Formula & Case & Theory & Remark & Mean length of the stretching bonds [Å] \\
\hline
Q³ α-cristobalite SiO2(101) surface (4.9 SiOH nm⁻²) & band of the Si-O stretch of OH bonded to Hf and Si (mixed with the torsion of OH bonded to Si; 2 modes per cell) at the reacting site after the step O-HfCl3* + H2O → O-HfCl2(OH)* + HCl (earlier: HfCl4 binds at O-H and loses Cl as HCl), supercell cross-section 1.6 nm² & PBEsol & the product may have lower forms & 1.686 \\